Simulation summary

1. LiZrRhPb [F4̄3m, no. 216]: r2SCAN with spin-orbit coupling overall share of the conduction edge's spins on one axis in r2SCAN 33 %, valley splitting of the valence edge in r2SCAN 0.000 meV
2. Ba₂SrAg₃P₃ [P6̄2m, no. 189]: r2SCAN with spin-orbit coupling overall share of the conduction edge's spins on one axis in r2SCAN 66 %, valley splitting of the valence edge in r2SCAN 0.000 meV